r2SCAN predicts that AgPd2Zn5 in #139 has a resistivity times mean free path along worst axis of 9.23 ×10⁻¹⁶ Ω m².